Simulation summary

hexagonal Ir₃ZrB₄ (space group P6₃/m) / optB88-vdW / DOS near E_F (about ±0.4 eV) 0.271 states/eV per atom
tetragonal Zn₂AgY₃(1 0 1) surface (space group P4/mmm), d_slab = 10.1 Å / DFT (LDA) (remark: doubtful: it includes the strain energy of another functional's geometry) / surface energy per unit area 1.54 J m-2
orthorhombic VZr₂N₃ (space group Immm) / MACE-MPA-0 (machine-learned potential) / Voigt–Reuss–Hill shear modulus 113.3 GPa / Hill Young's modulus E_H 290.8 GPa / Hill-averaged Poisson ratio 0.283 / longitudinal sound velocity v_l (polycrystalline) 7.443 km/s / transverse elastic wave velocity in the polycrystal 4.096 km/s / Debye temperature Θ_D from the average sound velocity 606.0 K
B2NP (space group R3m), (11-20) surface, 5.8 Å film / DFT-r2SCAN / mean nearest-neighbour distance 1.618 Å / vertical distance between the film's topmost and bottommost nuclei 5.808 Å / shortest interatomic contact 1.423 Å
tetragonal Ru₃W(1 0 0) surface (space group I4/mmm), d_slab = 3.8 Å / DFT-PBEsol / DOS near E_F (about ±0.2 eV) 1.575 states/eV per atom
trigonal SnTaSSe₃ (space group P3m1), iodine at the sulfur position, sublattice concentration 1/4 / DFT (LDA) (remark: doubtful: the average over energy may be far from the value at the Fermi level itself, and can even change the other way) / DOS near E_F (about ±0.4 eV) 0.317 states/eV per atom
monoclinic BiBa₂SbO₆(0 1 0) surface (space group C2/m), d_slab = 12.0 Å / DFT (LDA) / calculated minimum direct band gap 1.801 eV
tetragonal Ga₄Ti₂Ca (space group I4/mmm) / DFT-PBEsol / bulk modulus K 89 GPa